DFT results

## zinc selenide (ZnSe), +2% uniaxial strain parallel to [111]
Stillinger-Weber (force field) results
elastic strain energy: 2.286 meV/atom
σ_uniaxial (tensile > 0): 1.659 GPa